formula, space group, system, functional, remark, result
ZrSc2Ir6Co3, "C2/m, No. 12", -, PBEsol+DMFT, -, largest lasting moment of a d shell in the paramagnet 0.776 μB; largest instantaneous moment of a d shell 1.631 μB; mass enhancement of the quasiparticles 1.593
congolite (iron chlorine boracite), -, -, PBEsol+DMFT, -, largest lasting moment of a d shell in the paramagnet 3.880 μB; largest instantaneous moment of a d shell 3.896 μB
chromium disilicide (010), "Fddd, No. 70", d_slab = 9.5 Å, PBEsol+DMFT, -, largest lasting moment of a d shell in the paramagnet 1.336 μB; largest instantaneous moment of a d shell 2.270 μB
CoAg2Al2, I4mm, "Ga substituting for Al (12-fold site), 1 in 10", PBEsol+DMFT, -, largest lasting moment of a d shell in the paramagnet 0.434 μB; largest instantaneous moment of a d shell 1.409 μB
Ir3Co5, "I4/mmm, No. 139", -, PBEsol+DMFT, -, largest lasting moment of a d shell in the paramagnet 0.816 μB; largest instantaneous moment of a d shell 1.657 μB
CaMn4Al8, I4/mmm, "neutral Mn vacancy, 26-atom cell", PBEsol+DMFT, -, largest lasting moment of a d shell in the paramagnet 1.495 μB; largest instantaneous moment of a d shell 2.390 μB
HfTi2Cr2N5, "R3m, No. 160", "Zr atom occupying a Ti lattice site (Zr_Ti) (site 1 of 2), 1 of 8 replaced", PBEsol+DMFT, -, largest lasting moment of a d shell in the paramagnet 2.397 μB; largest instantaneous moment of a d shell 2.751 μB
Cr3Co, -, "(001)-oriented film, parent-cubic {110} orientation, thickness of about 8 Å, with replacement of the outermost cobalt by nickel", PBEsol+DMFT, -, largest lasting moment of a d shell in the paramagnet 2.377 μB; largest instantaneous moment of a d shell 3.054 μB
SrNi2Sb2, P4/nmm, "(100) surface, 4.5 Å film", PBEsol+DMFT, -, largest lasting moment of a d shell in the paramagnet 0.151 μB; largest instantaneous moment of a d shell 0.982 μB; mass enhancement of the quasiparticles 1.370
cubic perovskite BaNbO3, Pm-3m, "Cs substituting for Ba, 1 in 8", PBEsol+DMFT, -, largest lasting moment of a d shell in the paramagnet 0.133 μB; largest instantaneous moment of a d shell 1.469 μB
ScRhCuAl (110), "F-43m, No. 216", d_slab = 6.5 Å, PBEsol+DMFT, -, largest lasting moment of a d shell in the paramagnet 0.037 μB; largest instantaneous moment of a d shell 1.149 μB; mass enhancement of the quasiparticles 1.031
TaPd2Au, "Fmmm, No. 69", -, PBEsol+DMFT, -, largest lasting moment of a d shell in the paramagnet 0.000 μB; largest instantaneous moment of a d shell 0.769 μB; mass enhancement of the quasiparticles 1.010
Co2Pd2Ni5 (100), "C2/m, No. 12", d_slab = 5.1 Å, PBEsol+DMFT, -, largest lasting moment of a d shell in the paramagnet 1.885 μB; largest instantaneous moment of a d shell 1.964 μB
VGeSb (100), "P4/nmm, No. 129", d_slab = 5.4 Å, PBEsol+DMFT, -, largest lasting moment of a d shell in the paramagnet 2.021 μB; largest instantaneous moment of a d shell 2.671 μB
HfIrCoIn (110), "F-43m, No. 216", d_slab = 6.7 Å, PBEsol+DMFT, -, largest lasting moment of a d shell in the paramagnet 0.428 μB; largest instantaneous moment of a d shell 1.492 μB; mass enhancement of the quasiparticles 1.359
Ti3Cu3O, "Fd-3m, No. 227", -, PBEsol+DMFT, -, largest lasting moment of a d shell in the paramagnet 0.295 μB; largest instantaneous moment of a d shell 1.641 μB
MnCo2Ga3 (110), "P4/mmm, No. 123", d_slab = 5.9 Å, PBEsol+DMFT, -, largest lasting moment of a d shell in the paramagnet 3.162 μB; largest instantaneous moment of a d shell 3.391 μB
Ca3FeN3, P63/m, "neutral Fe vacancy, 28-atom cell", PBEsol+DMFT, -, largest lasting moment of a d shell in the paramagnet 2.250 μB; largest instantaneous moment of a d shell 2.614 μB
Mo3Al2C, P4132, "Ag substituting for Mo, 1 in 12", PBEsol+DMFT, -, largest lasting moment of a d shell in the paramagnet 0.158 μB; largest instantaneous moment of a d shell 1.768 μB
cobalt(II) pyrophosphate, "P21/c, No. 14", "neutral O vacancy (V_O) (site 1 of 4), 44 atoms per supercell", PBEsol+DMFT, not the ground state, largest lasting moment of a d shell in the paramagnet 2.904 μB; largest instantaneous moment of a d shell 2.921 μB
Ag2CuAlSe4, "I-4, No. 82", -, PBEsol+DMFT, -, largest lasting moment of a d shell in the paramagnet 0.024 μB; largest instantaneous moment of a d shell 0.402 μB
Er4Co4BC3, Fmmm, -, PBEsol+DMFT, -, largest lasting moment of a d shell in the paramagnet 0.733 μB; largest instantaneous moment of a d shell 1.550 μB; mass enhancement of the quasiparticles 2.276
LaCo2BP, "I4mm, No. 107", "neutral La vacancy (V_La), 25 atoms per supercell", PBEsol+DMFT, -, largest lasting moment of a d shell in the paramagnet 0.121 μB; largest instantaneous moment of a d shell 1.409 μB
TaCo2In (110), "Fm-3m, No. 225", d_slab = 6.4 Å, PBEsol+DMFT, -, largest lasting moment of a d shell in the paramagnet 0.368 μB; largest instantaneous moment of a d shell 1.504 μB; mass enhancement of the quasiparticles 1.530
LiNiH3, "Pm-3m, No. 221", "N atom occupying a H lattice site (N_H), 1 of 24 replaced", PBEsol+DMFT, -, largest lasting moment of a d shell in the paramagnet 0.121 μB; largest instantaneous moment of a d shell 1.067 μB
FeNiSe4, "C2/m, No. 12", -, PBEsol+DMFT, -, largest lasting moment of a d shell in the paramagnet 1.203 μB; largest instantaneous moment of a d shell 1.978 μB
L21 Co2FeAl, -, -, PBEsol+DMFT, -, largest lasting moment of a d shell in the paramagnet 2.563 μB; largest instantaneous moment of a d shell 2.775 μB
Mn3Al4, I4/mmm, -, PBEsol+DMFT, -, largest lasting moment of a d shell in the paramagnet 2.115 μB; largest instantaneous moment of a d shell 2.815 μB
Fe2ZnAl, "I4/mmm, No. 139", -, PBEsol+DMFT, -, largest lasting moment of a d shell in the paramagnet 1.679 μB; largest instantaneous moment of a d shell 2.204 μB
Sc2Mn2CSi2, "I4/mmm, No. 139", "Ti atom occupying a Sc lattice site (Ti_Sc), 1 of 10 replaced", PBEsol+DMFT, -, largest lasting moment of a d shell in the paramagnet 0.712 μB; largest instantaneous moment of a d shell 2.003 μB
CoPt8 (110), "I4/mmm, No. 139", d_slab = 11.7 Å, PBEsol+DMFT, -, largest lasting moment of a d shell in the paramagnet 1.828 μB; largest instantaneous moment of a d shell 2.022 μB
MgZr3Ir2NiAl2, "Amm2, No. 38", -, PBEsol+DMFT, -, largest lasting moment of a d shell in the paramagnet 0.011 μB; largest instantaneous moment of a d shell 0.930 μB; mass enhancement of the quasiparticles 1.019